First-principles data

non-crystalline InGaZnO₄, In atom (bonded to 4 O and 1 H; to 4 O without the defect; 2.15 Å from the defect) at interstitial H (charge -1; as H on metal; nearest metals Zn at 1.6 Å, In at 2.1 Å, Zn at 2.8 Å, In at 3.0 Å and Ga at 3.3 Å) by HSE06 on r2SCAN geometries (remark: such values missed their lab check, which had only other elements; a learned potential made the glass; usually not the lowest form at this charge) -> QCC C_Q for In-115 -117 MHz
a-In-Ga-O (cation ratio In:Ga = 3:1), In atom (bonded to 6 O at 2.07 to 2.27 Å), quenched, defect-free, sample ID 4 by r2SCAN with semicore states (remark: such values missed their lab check, which had only other elements; a learned potential made the glass) -> QCC C_Q for In-115 -226 MHz
amorphous In-Ga-Zn oxide (In:Ga:Zn = 2:1:1), In atom (bonded to 4 O; to 6 O without the defect; 3.24 Å from the defect) at interstitial H (charge -1; as a hydroxyl; nearest metals Ga at 2.5 Å, Ga at 2.6 Å, In at 2.7 Å, In at 2.7 Å and In at 2.8 Å) by HSE06 on r2SCAN geometries (remark: such values missed their lab check, which had only other elements; a learned potential made the glass; metals trap two of the electrons, and in HSE06 such forms are almost never as stable as charge +1; includes a lasting rearrangement of the glass; the sign means little, as η is near 1) -> QCC C_Q for In-115 -108 MHz
amorphous 10:1:1 indium-gallium-zinc oxide, In atom (bonded to 5 O; 3.69 Å from the defect) at interstitial H (charge +1; as a hydroxyl; nearest metals In at 2.6 Å, In at 2.6 Å, In at 3.0 Å, In at 3.1 Å and In at 3.2 Å) by r2SCAN (remark: such values missed their lab check, which had only other elements; a learned potential made the glass; includes a lasting rearrangement of the glass) -> QCC C_Q for In-115 303 MHz, quadrupolar asymmetry parameter η_Q 0.65
amorphous 3:1:2 indium-gallium-zinc oxide, In atom (bonded to 6 O; 3.22 Å from the defect) at an O vacancy holding one H (charge -1; as H on metal; the missing O was bonded to 3 In and 1 Zn; nearest metals In at 1.7 Å, In at 2.1 Å, In at 2.5 Å, In at 2.7 Å and Zn at 3.7 Å) by r2SCAN (remark: such values missed their lab check, which had only other elements; a learned potential made the glass; it may ionize in a larger cell; metals trap two of the electrons, and in HSE06 such forms are almost never as stable as charge +1) -> QCC C_Q for In-115 174 MHz, quadrupolar asymmetry parameter η_Q 0.64